Computed values

* H_i in amorphous InGaZnO4 generated with a cooling rate of 3 K/ps, 168-atom sample no. 8, Fermi level at the conduction band minimum, against ½H2: HISS (remark: a learned potential made the glass; not checked against measurements) formation energy at the most stable site in charge state +1 -0.53 eV, energy of formation at the most favourable site (charge -1, only the hydride included at -1) 0.30 eV